First-principles data

At the PBE0-D3(BJ)//ωB97X-D3(BJ) level, the gas-phase oxidative addition of H2S to Pt(CH3)2 to form PtH(CH3)2(SH) (remark: the same calculation in ωB97M-V missed its lab check on activation energies) shows a singlet TS enthalpy relative to isolated reactants (T = 298 K) of -50.8 kJ/mol. According to r2SCAN-D4//ωB97X-D3(BJ), the gas-phase protolysis Ta((CH3)3CN)(N(CH3)2)3 + CH3CH(CH3)OH → Ta(CH3CH(CH3)O)((CH3)3CN)(N(CH3)2)2 + HN(CH3)2 (remark: the same calculation in ωB97M-V missed its lab check on activation energies) has a singlet TS enthalpy relative to isolated reactants (T = 298 K) of -37.6 kJ/mol. At the r2SCAN-D4//ωB97X-D3(BJ) level, the gas-phase protolysis Ti(N(CH3)2)4 + (CH3)3CNH2 → Ti((CH3)3CNH)(N(CH3)2)3 + HN(CH3)2 (remark: the same calculation in ωB97M-V missed its lab check on activation energies) shows a singlet TS enthalpy relative to isolated reactants (T = 298 K) of 42.1 kJ/mol. At the CCSD(T)//ωB97X-D3(BJ) level, the gas-phase formation of GeBrCl3 and BBr2Cl from GeCl4 and BBr3 via ligand exchange (remark: not checked against measurements; its basis overbinds saddles with such heavy atoms, so the barrier is probably too low) shows a singlet TS enthalpy relative to isolated reactants (T = 298 K) of 108.0 kJ/mol.